Computed values

cubic indium in Pm-3m / PBEsol / DOS near EF (about ±0.2 eV) 0.531 states/eV per atom / mean Fermi velocity ⟨vF⟩ 13.70 10⁵ m/s / C11 89.79 GPa / C12 16.85 GPa / C44 -5.46 GPa
rhombohedral NiRu in R-3m / SCAN / computed bandgap energy 0.00 eV
CrNbN2 in P-6m2, spins ferromagnetic / PBEsol / lattice parameter a 2.827 angstrom / lattice parameter c 5.407 angstrom / density 7.676 g/cm^3 / average nearest-neighbor distance 2.090 angstrom
monoclinic ordered ZnS0.5Se0.5 in Cm / SevenNet-0 (machine-learned potential) / ΔHf -0.75 eV per atom
orthorhombic InN8Sc5Y2 in C222 / PBEsol / hole conductivity effective mass (directional harmonic mean) 0.365 m₀
rhombohedral AsGa2N in R3m, shear strain of +2.25% between the [11-20] and [0001] directions / MACE-MPA-0 (machine-learned potential) / E_strain 0.868 meV atom⁻¹ / σ_shear 0.712 GPa
trigonal ordered ZnSe0.5Te0.5 in P3m1 / PBE+D3(BJ) / Voigt–Reuss–Hill shear modulus 11.64 GPa / VRH Young's modulus 32.39 GPa / C11 71.77 GPa / C12 50.70 GPa / C13 28.88 GPa
cubic Rb4Se4Ti in P-43m, keeping the Cs4TiSe4 lattice / PBE / computed minimum direct band gap 2.278 eV
tetragonal Al5Ni3 in P4/mmm, (001) in-plane biaxial strain of +1% / PBEsol / computed bandgap energy 0.00 eV
antimony telluride, nanosheet, in-plane εxx = εyy = -3% / LDA / E_strain 15.91 meV atom⁻¹ / mean in-plane stress (σxx + σyy)/2 (negative in compression) -2.913 N/m
orthorhombic O4TiW in Cmmm, (010) in-plane biaxial strain of -1% / PBE / density of states at the Fermi level 0.612 states/eV per atom / E_strain 4.298 meV atom⁻¹ / mean in-plane stress (negative in compression) -6.390 GPa
orthorhombic CaSn in Cmcm, [001] axis strained uniaxially by -1% / PBE / largest Ca–ligand distance in the first coordination shell 3.806 angstrom / average transverse strain 0.261 %
rhombohedral GeO12SiSn2Zn4 in R3, 2.5 GPa / HSE06@PBE / computed minimum direct band gap 3.414 eV
Sc2Ge2Te5 in P-3m1 / r2SCAN / computed bandgap energy 0.72 eV
cubic silica in Fd-3m, (110) in-plane biaxial strain of +1% / PBE / E_strain 2.494 meV atom⁻¹ / mean in-plane stress (negative in compression) 2.496 GPa
monoclinic ordered Ge2.5Si0.5N4 in Pm, (100) in-plane biaxial strain of -2% / HSEsol / computed bandgap energy 4.11 eV
OsGe in P213, +0.8% biaxial strain in the (111) plane / PBEsol / average volume per atom 14.7 Å³ per atom
ScSb3Se4Te2 in R3m / MACE-MPA-0+D3(BJ) (machine-learned potential) / bulk elastic modulus 31 GPa
hexagonal O8SiSn6 in P6_3mc, [0001] axis strained uniaxially by -1% / PBE / E_strain 0.469 meV atom⁻¹ / uniaxial stress (tension positive) -0.640 GPa
10H-SiC in P3m1, +3.6% biaxial strain in the (0001) plane, other dimensions held / PBEsol / lowest optical phonon frequency at Γ (imaginary shown as negative) 89.14 cm^-1 / relative permittivity εr (electronic contribution, averaged over directions) 7.409; vs experiment: unstrained SiC (zincblende, F-43m): electronic permittivity = 6.48
Pb4S3Se in R-3m / PBE / lattice parameter a 4.284 angstrom / lattice parameter c 41.98 angstrom / density 7.494 g/cm^3 / average nearest-neighbor distance 3.020 angstrom / shortest center-to-vertex distance in the S coordination polyhedron 3.009 angstrom / largest S–ligand distance in the first coordination shell 3.012 angstrom
CoAgAl2 in P4/mmm / r2SCAN / average volume per atom 13.8 Å³ per atom
tetragonal tantalum digermanide in I4/mmm, keeping the WGe2 lattice / PBE (remark: doubtful: differences from other cells or methods may come from unequal k-meshes, smearings or other settings; without LO-TO splitting) / highest-frequency Γ mode without LO–TO splitting 251 cm^-1
orthorhombic ordered Sc0.8In0.2N in Immm, (010) in-plane biaxial strain of -1.6% / PBEsol / computed bandgap energy 0.55 eV